{"formula": "Pd3PtNi6", "sg": "Pm", "case": "Pm order with 54% unlike pairs", "xc": "DFT-PBEsol", "theoretical bandgap energy [eV]": 0.00}
{"formula": "ordered Ge₀.₅Sn₀.₅O₂", "sg": "No. 5", "case": "at 7.5 GPa", "xc": "GW (G0W0 from PBE)", "theoretical bandgap energy [eV]": 3.10}